First-principles data

compound & case & functional & remark & XPS chemical shift of Al 2p3/2 from the substrate component [eV] & Al 2p3/2 CLS in the initial-state approximation, relative to the substrate peak [eV] & core-hole screening contribution to the Al 2p3/2 BE shift relative to the substrate signal [eV] \\
\hline
clean NiAl(110) & surface Al atom (bonded to 6 Ni and 3 Al, and to N of the adsorbate; 0.2 Å above the adsorbate-free surface's top heavy atom) beside intact adsorbed SiH3(NMe2), coverage = 1.08/nm2 & r²SCAN ΔSCF on r²SCAN+rVV10 geometries & its lab check passed, but had no case like this & 0.42 & 0.49 & -0.07 \\